Formula & Space group & Case & Functional & Remark & Defect formation energy [eV] \\
\hline
tetragonal Ge1 Mo1 Si1 & I4mm & neutral Si-on-Mo antisite (SiMo), supercell size: 27 atoms, reference: pure elements & PET-OMat-S (machine-learned potential) & - & 4.1 \\
triclinic Bi2 Sb4 Se2 Te7 & P1 & neutral Te vacancy (VTe) (site 2 of 7), supercell size: 30 atoms, reference: pure elements & PBE+D3(BJ) & - & 1.6 \\
zinc-blende SiGe & F-43m & neutral Ge vacancy, 32-atom cell, Ge-rich & SevenNet-l3i5 (machine-learned potential) & - & 2.2 \\
rhombohedral Al1 As1 In1 Sb1 & R3m & neutral Al-on-In antisite (AlIn), supercell size: 28 atoms, reference: pure elements & r²SCAN & doubtful: it includes the strain energy of another functional's geometry & -0.1 \\
GeSi2N4 & P21/m & neutral Si vacancy (site 1 of 2), 28-atom cell, from the pure elements & GGA-PBE & doubtful: the run may have ended in a false, metastable or unconverged electronic or spin state & 11.3 \\
orthorhombic Al1 Au1 P2 Pt10 & Pmmm & neutral Au-on-Pt antisite (AuPt) (11-fold site), supercell size: 28 atoms, reference: pure elements & GGA-PBE & - & 0.6 \\
GaAlN2 & R3m & neutral Ga-on-Al antisite, 28-atom cell, from the pure elements & PET-OMat-S (machine-learned potential) & - & 1.8 \\
rock-salt ScN & Fm-3m & neutral F interstitial, 32-atom cell, N-rich & DFT-LDA & doubtful: it includes the strain energy of another functional's geometry & 0.0 \\
rhombohedral C2 Nb1 Zr1 & R$\bar{3}$m & neutral Zr vacancy (VZr), supercell size: 28 atoms, reference: pure elements & DFT-LDA & doubtful: it includes the strain energy of another functional's geometry & 7.3 \\
rhombohedral Pb1 Se1 Te1 Zn1 & R3m & neutral Se vacancy (VSe), supercell size: 28 atoms, reference: pure elements & PET-MAD-S 1.6+D3(BJ) (machine-learned potential) & - & 2.0 \\
tetragonal Al10 Ni3 Rh2 & P4/mmm & neutral Ni-on-Rh antisite (NiRh), supercell size: 30 atoms, reference: pure elements & SevenNet-l3i5 (machine-learned potential) & - & 1.0 \\
Mo2STe3 & P3m1 & neutral Te vacancy (site 1 of 3), 24-atom cell, from the pure elements & DFT-LDA & doubtful: it includes the strain energy of another functional's geometry & 3.1 \\
rhombohedral Mg1 O2 Zn1 & R$\bar{3}$m & neutral Mg vacancy (VMg), in-plane biaxial strain of +2.4%, (0001) orientation (pseudocubic {111}), 28-atom simulation cell, elemental phases as reference & GGA-PBEsol & - & 7.2 \\
monoclinic Ge2 Si1 & C2/m & neutral Ge vacancy (VGe) (next to 3 Ge and 1 Si), in-plane biaxial strain of +0.5%, (001) orientation (pseudocubic {311}), 36-atom simulation cell, Ge-rich growth conditions & GGA-PBEsol & doubtful & 2.6 \\
monoclinic Mo1 Si4 W1 & C2/m & neutral Mo vacancy (VMo), supercell size: 36 atoms, reference: pure elements & PET-OMat-S (machine-learned potential) & - & 4.0 \\
2H-molybdenum disulphide & P6$_3$/mmc & neutral S-on-Mo antisite (SMo), (0001) biaxial strain ε = +1%, 24-atom cell, Mo-rich limit & GGA-PBEsol & doubtful: it includes the strain energy of another functional's geometry & 7.2 \\